Within DFT-HSE06, ordered SrAuP0.5As0.5 (space group No. 187) is found to have a cell volume per atom of 24 Å³ per atom.
Within DFT-PBEsol, Mo3Ag (space group No. 65) is found to have an average DOS within approximately ±0.2 eV of the Fermi level of 0.644 states/eV per atom, a mean magnitude of the group velocity on the Fermi surface of 5.998 10⁵ m/s, a Hill shear modulus of 55.62 GPa, a VRH-averaged elastic modulus E of 154.1 GPa, an isotropic Poisson ratio (VRH) of 0.385 and a longitudinal sound speed in the polycrystalline material of 5.325 km/s.
rock-salt MgSe (space group Fm-3m) (at 3 GPa) was studied in PET-OMAD-S (machine-learned potential), where its cell volume per atom equals 19 Å³ per atom.
MgPtNiAl (space group No. 216) was studied in DFT-HSE06, where its softest optical mode frequency at q = 0 (negative if unstable) equals 124.9 cm-1.